First-principles data

According to revTPSS, neutral B at an interstitial site in MgCuSn (F-43m) (pure-element reservoirs, 24-atom supercell) (remark: doubtful: it includes the strain energy of another functional's geometry) has a formation energy E_f of 2.75 eV.
According to GGA-PBE, a substitutional Ga impurity at the Cd site (site 2 of 2) in MgCdZnS₃ (P3m1) (site fraction 1/6) (remark: doubtful) has an average distance from the impurity site to the 4 nearest atoms of 2.430 Å.